rhombohedral Al$_{2}$CaAs$_{2}$ in R-3m by hybrid DFT (HSE06) -> lattice constant a 3.972 Å, lattice constant c 25.55 Å, density 3.479 g/cm³, mean distance to the nearest neighbour 2.615 Å, shortest distance from Ca to its first shell of neighbours 3.004 Å, longest distance from Ca to its first shell of neighbours 3.004 Å
orthorhombic Sn$_{4}$GaCa in Immm by PET-OMat-S (machine-learned potential) (remark: without LO-TO splitting) -> highest zone-center phonon frequency 151 cm⁻¹